## Pd2Zn3 (R-3m)
MS-B86bl results
near-Fermi-level density of states (DOS, window half-width ≈ 0.2 eV): 0.202 states/eV per atom

## rhombohedral CdOSc$_{2}$ (R3m)
mBEEF results
near-Fermi-level density of states (DOS, window half-width ≈ 0.2 eV): 0.641 states/eV per atom
mean Fermi velocity ⟨v$_{F}$⟩: 2.866 10⁵ m/s

## orthorhombic Ge$_{6}$PdPtSr$_{2}$ (Amm2)
r2SCAN+SOC results
near-Fermi-level density of states (DOS, window half-width ≈ 0.2 eV): 0.349 states/eV per atom

## AuSn2 (R-3m)
LDA+SOC results
near-Fermi-level density of states (DOS, window half-width ≈ 0.2 eV): 0.384 states/eV per atom
mean Fermi velocity ⟨v$_{F}$⟩: 9.808 10⁵ m/s

## tetragonal HfNNb$_{2}$ (P4/nmm), +2% biaxial strain in the (001) plane
HSE06 results
remark: doubtful: the average over energy may be far from the value at the Fermi level itself, and can even change the other way
near-Fermi-level density of states (DOS, window half-width ≈ 0.2 eV): 0.564 states/eV per atom

## rhombohedral As$_{2}$Ga$_{5}$Sb$_{3}$ (R-3m), on the lattice of In5As2Sb3
MVS results
near-Fermi-level density of states (DOS, window half-width ≈ 0.2 eV): 0.509 states/eV per atom

## tetragonal C$_{5}$Ti$_{4}$ (I4/m), on the lattice of Ti4O5
LDA results
near-Fermi-level density of states (DOS, window half-width ≈ 0.2 eV): 0.360 states/eV per atom

## AgAlTe2 (Pmn21), -0.8% biaxial strain in the (100) plane
LDA results
near-Fermi-level density of states (DOS, window half-width ≈ 0.2 eV): 0.043 states/eV per atom
E$_{strain}$: 0.899 meV/atom
mean biaxial stress (tension positive): -0.575 GPa

## YTiInGa (F-43m)
HSE06 results
remark: not the ground state
near-Fermi-level density of states (DOS, window half-width ≈ 0.2 eV): 0.390 states/eV per atom
spin polarization P close to the Fermi level: 18.15 %
maximum atom-resolved spin moment: 1.599 μB

## tetragonal SbTe$_{3}$ (P4/mmm)
LDA results
remark: doubtful
near-Fermi-level density of states (DOS, window half-width ≈ 0.2 eV): 0.515 states/eV per atom
mean Fermi velocity ⟨v$_{F}$⟩: 12.47 10⁵ m/s

## tetragonal HfSiTi (P4/nmm), +2.4% uniaxial strain along [110], other dimensions held
WC results
near-Fermi-level density of states (DOS, window half-width ≈ 0.2 eV): 0.837 states/eV per atom

## cubic CSc$_{6}$Sn$_{2}$ (Fm-3m), on the lattice of Sc6Sn2O
LDA results
near-Fermi-level density of states (DOS, window half-width ≈ 0.2 eV): 0.934 states/eV per atom